[r²SCAN] Lu2CoGe2 [C2/m, no. 12]: E_form = -0.7 eV/atom
[r2SCAN+rVV10] Mg4CoNi2C5 [P-1]: E_form = 0.1 eV/atom
[r²SCAN] Dy3Ga5O12 garnet: E_form = -2.8 eV/atom
[r²SCAN] La6MnSn2S14 [P3, no. 143]: E_form = -1.9 eV/atom
[r²SCAN] MgAg3In3 [R-3, no. 148]: E_form = -0.1 eV/atom
[revTPSS] CaMgNi4 [F-43m]: E_form = -0.1 eV/atom
[HSE06] CuInTe2 [I-42d]: E_form = -0.4 eV/atom [measured: formation enthalpy -107.1 kJ/mol]
[revTPSS] MoPd7 [I4/mmm]: E_form = -0.1 eV/atom
[r²SCAN] Na3In2Sn [I4_1/amd, no. 141]: E_form = -0.2 eV/atom
[r²SCAN] Zr3GeO [Cmcm, no. 63]: E_form = -1.6 eV/atom
[r2SCAN+U] YMnFeO5 [Pbam, no. 55]: E_form = -2.5 eV/atom
[HSE06] CeTh3O8 [R-3m]: E_form = -3.9 eV/atom